Computed values

cubic quadruple perovskite CaMn₇O₁₂ by DFT-PBEsol (remark: not the ground state; doubtful) => electron spin polarization in an energy window around E_F -3.30 %
K₂VI₅Br (space group I4mm, No. 107) by DFT-PBEsol => total magnetic moment per atom 0.11 Bohr magnetons per atom